r²SCAN gives Cd₂B₅O₉At·H₂O (P1) a ΔE vs. competing phases of 48 meV per atom.